DFT results

| Crystal | Space group | System | Theory | Remark | E_site at d = 1.3 Å from the fault center (next to 1 Si) [eV] | E_site at d = 3.1 Å from the fault center (next to 6 Si) [eV] |
|---|---|---|---|---|---|---|
| silicon | Fd3̄m | interstitial argon atom at an extrinsic-type stacking fault lying in the (111) plane, charge state 0, relative to its most stable bulk site | PBEsol on rescaled r2SCAN geometries (VASP) | not checked against measurements | -0.259 | -1.582 |